Simulation summary

Within r²SCAN+rVV10, against HSE06's band edges, Li on Be's site in alpha-BeCl2 [Ibam] is found to have a dopant acceptor level above the VBM of 2.64 eV and a deepest defect level measured from the nearest band edge of 2.64 eV.
Within DFT (r2SCAN), Sc4Hf2Ta4SnC8 [P2/m] is found to have an E_f of -0.82 eV atom⁻¹.
the (1 0 0) Ni₇CoSi₈ surface [P1̄, #2] (spin-paired calculation) was studied in DFT (r2SCAN), where its surface energy per unit area equals 1.97 J/m^2.
HfNa₈Si₆O₁₈ [R3̄m, #166] was studied in DFT (r2SCAN), where its incompressibility equals 111 GPa.